the intermediate in the aqueous cleavage of the Si-O bond of Si(OH)2-O in the ring Si(OH)2O(SiH2O)2 (a cluster model of strained SiO2) by HF2⁻, 3 further explicit waters, etchant at 1 mol/L, associative path; at this point: adduct by ωB97M-V/SMD//B3LYP-D4 -> Wiberg bond index of the Si–O bond to the leaving group 0.51, charge of the central Si in Knizia's intrinsic atomic orbital scheme 1.90 e, IAO charge on the leaving O -1.02 e, Wiberg bond order (WBO) of the new silicon–fluorine bond 0.49